Calculated properties

Task: estimate the SOGGA result for Hg4O2TeS (space group Cm, monoclinic) (remark: doubtful: the cell and its end members may not have kept one structure).
Answer: E_mix (ref. Hg2OS and Hg2OTe, both Cm) -2.611 meV atom⁻¹